We ran DFT (r2SCAN) on an O atom (neighbours Ga at 1.82 Å (which has 4 O), Ga at 1.94 Å (5 O), Ga at 1.96 Å (5 O); 2.17 Å from the defect) at an O vacancy (charge +2; the missing O was bonded to 2 In and 1 Ga; nearest metals Ga at 2.1 Å, In at 2.2 Å, In at 2.4 Å, Ga at 2.9 Å and Ga at 3.4 Å) in indium gallium oxide (amorphous, 1 In per 2 Ga) (remark: such values missed their lab check; a learned potential made the glass) and found that its C_Q (e²qQ/h) of ¹⁷O is 5.05 MHz and its quadrupolar asymmetry parameter ηQ is 0.73.
We ran HSE06 on r2SCAN geometries on an O atom (bonded to 1 In and 2 Ga; 2.52 Å from the defect) at interstitial H (charge -1; as H on metal; nearest metals Zn at 1.8 Å, In at 2.0 Å, Zn at 2.6 Å, Ga at 2.8 Å and Ga at 2.9 Å) in amorphous phase of In-Ga-Zn-O with 1:3:2 cation stoichiometry (remark: such values missed their lab check; a learned potential made the glass; usually not the lowest form at this charge) and found that its C_Q (e²qQ/h) of ¹⁷O is 4.87 MHz.
When the recoil ejection of Mo from the surface of initially clean Mo(100) with 2.5 S atoms added per nm² (kick along the outward normal to Mo, 9 Mo-Mo and 1 Mo-S bonds to the surface, 0.98 Å below the highest atom, 0.79 nm² cell at 0 K, one trajectory at 7.046 eV recoil) is calculated with r2SCAN molecular dynamics, the atomic-sphere magnetic moment of the Mo at t = 15.13 fs is 0.00 Bohr magnetons, the atomic-sphere magnetic moment of the Mo at t = 31.7 fs is 3.01 Bohr magnetons, the atomic-sphere magnetic moment of the Mo at t = 47.5 fs is 3.68 Bohr magnetons, the atomic-sphere magnetic moment of the Mo at t = 69.68 fs is 4.11 Bohr magnetons, the atomic-sphere magnetic moment of the Mo at t = 95.03 fs is 4.32 Bohr magnetons and the atomic-sphere magnetic moment of the Mo at t = 124.76 fs is 4.44 Bohr magnetons.
When the reaction SiH(CH3)3* → SiH(CH3)2* + CH3* on Ir(111) precovered with 11.6 F per nm² (1.03 nm² cell) is calculated with rev-vdW-DF2 (remark: this method missed its lab check on clean surfaces' barriers; an adsorbed state may be short-lived; only an estimate, as no saddle converged), the activation energy from the adsorbed reactant is 0.58 eV.
When diffusion of the pair of substitutional Zn and a vacancy on Al sites along the coincidence interface of Al3Sc(111) with O-terminated α-quartz SiO2(0001) (near-coincidence 3:4 cell, rotated through 30°, SiO2 layer under 1.7% and 1.7% in-plane strain) is calculated with RPBE (remark: the same calculation in r2SCAN missed its lab check; an idealized interface; a lower structure may exist), the segregation energy referenced to the identical defect in bulk Al3Sc (negative values favor segregation) is -2.07 eV.
When interstitial hydrogen near the interface between GeO2 and Ge(110) (depth of 0.9 Å in amorphous GeO2 from interface 2, 1 O neighbor(s) in charge state +1, 1 O neighbor(s) in charge state -1) is calculated with hybrid DFT (HSE06) (remark: one site in one model; includes a wider rearrangement of the stack; the H stays a proton, with its electrons on the stack's own atoms; this method missed its lab check), the thermodynamic transition level ε(+1/-1) relative to the Ge valence band maximum is 0.58 eV, the depth of the (+1/-1) transition level below the Ge conduction band edge is 0.09 eV, the Et − Ev (+1/-1), a-GeO2 is 3.97 eV and the EC − Et (+1/-1, a-GeO2) is 1.22 eV.
We ran r2SCAN with a full core hole on an O atom (of a hydroxyl; neighbours Zn at 1.88 Å (which has 4 O), Zn at 1.97 Å (5 O); H at 0.972 Å; 0.97 Å from the defect) at interstitial H (charge +1; as a hydroxyl; nearest metals Zn at 2.3 Å, Zn at 2.5 Å, Zn at 2.8 Å, Ga at 3.1 Å and Zn at 3.1 Å) in amorphous phase of In-Ga-Zn-O with 3:1:2 cation stoichiometry (broadened by 1 eV, energy scale aligned to the experimental peak of ZnO) (remark: such values missed their lab check; a learned potential made the glass) and found that its E_onset (O K-edge, σ = 0.25 Mb) is 533.58 eV, its intensity-weighted mean energy of the O K-edge absorption (528–548 eV) is 539.40 eV, its E_peak (O K-edge XAS, peak 1 of 2) is 536.8 eV and its absorption peak position E_peak at the O K edge (peak 2 of 2) is 547.2 eV.
We ran rev-vdW-DF2 on the band of the C-C stretch of CH3 bonded to C (mixed with the rock of CH3 bonded to C; the 2nd highest in wavenumber of 3 such; one mode per cell) at the reacting site after the step O-H* + Mo(NtBu)2(NMe2)2 → O-Mo(NtBu)2(NMe2)* + HNMe2 on (101)-oriented alpha-cristobalite SiO2 with 4.9 Q3 Si-OH surface sites per nm² (lateral cell size 1.6 nm²) (remark: not checked against measurements; the product may have lower forms) and found that its infrared intensity I⊥ (per cell, field perpendicular to the surface plane) is 0.1 km/mol.
When the W solute atom at the (111) surface of cubic Rh (space group Fm-3m, No. 225) ((332) vicinal, no reconstruction, step B (close-packed, triangular microfacet), 12.3 Å terraces, W_ad on the terrace (fcc hollow), 1 W/8.0 Å of step) is calculated with DFT-PBEsol, the height relative to the unrelaxed terrace is 1.65 angstrom and the shortest W-Rh interatomic distance is 2.29 angstrom.
We ran r2SCAN+rVV10 on the reaction Ge-O + NH3 → Ge-NH2 + H-O of one molecule with one Ge-O bond in amorphous GeO2 (at one 1.76 Å bond picked as typical, with the attacked Ge bonded to O at 1.74, O at 1.75, O at 1.76 and O at 1.77 Å, and the leaving O to 2 Ge at an angle of 126° to the bond) (remark: a learned potential made the glass; other bonds change too; the attacked bond doesn't fully break) and found that its change in zero-point energy on reaction (from the free molecule and the empty glass) is 0.14 eV.
When an O atom (of a hydroxyl; neighbours Ga at 1.89 Å (which has 4 O), Zn at 2.15 Å (4 O), Zn at 2.15 Å (5 O); H at 0.977 Å; 0.98 Å from the defect) at interstitial H (charge +1; as a hydroxyl; nearest metals Ga at 2.3 Å, Zn at 2.6 Å, Zn at 2.6 Å, Ga at 3.1 Å and Zn at 3.1 Å) in gallium zinc oxide (amorphous, 2 Ga per 1 Zn) is calculated with LAK on r2SCAN geometries (remark: such values missed their lab check; a learned potential made the glass), the C_Q (e²qQ/h) of ¹⁷O is -6.44 MHz and the quadrupolar asymmetry parameter ηQ is 0.74.
When gaseous ZnEt(OH) (name: ethyl(hydroxo)zinc) is calculated with binary-encounter-Bethe (BEB) theory on G0W0 levels//ωB97X-D3(BJ) (remark: not checked against measurements), the position of the maximum in the electron ionisation cross-section is 86 eV.